DFT results

Within r²SCAN, the 193Ir Mössbauer spectrum of Nb3MnIr4 in No. 51 is found to have an average Mössbauer isomer shift (IS) referenced to iridium metal of 1.04 mm/s.

The 193Ir Mössbauer spectrum of Co4Ir3 in No. 71 was studied in r²SCAN, where its average Mössbauer isomer shift (IS) referenced to iridium metal equals 0.63 mm/s.

The 193Ir Mössbauer spectrum of La2RhIr3Si4 in P-4m2 was studied in r²SCAN, where its average Mössbauer isomer shift (IS) referenced to iridium metal equals 0.87 mm/s.

The 193Ir Mössbauer spectrum of TaW4Ir5 in No. 123 was studied in r²SCAN, where its average Mössbauer isomer shift (IS) referenced to iridium metal equals 0.79 mm/s.